crystal & case & method & remark & reaction energy at infinite separation of the adsorbed species [eV] \\
\hline
decomposition of surface-bound SiH4 to surface-bound SiH3 and H on Si-terminated IrSi(011) (b < a < c) bearing an Si precoverage of 7.6 per nm² & cell cross-section 1.57 nm^2 & r2SCAN+rVV10//rev-vdW-DF2 & not checked against measurements & -1.16 \\